Calculated properties

| Compound | Symmetry | Functional | Result |
|---|---|---|---|
| In3BSbAs3 | Amm2 | LDA | G_VRH 32.08 GPa; E_VRH 82.68 GPa; Hill-averaged Poisson ratio 0.289; calculated Vickers hardness (empirical relation) 4.844 GPa; longitudinal wave speed c_L in a polycrystal 4.277 km/s; transverse acoustic velocity v_T in polycrystalline form 2.332 km/s |
| CsKSb2O4 | C2 | HSE06 | average distance d_avg from Cs to the 6 nearest atoms 3.210 Å; average distance d_avg from K to the 6 nearest atoms 3.096 Å |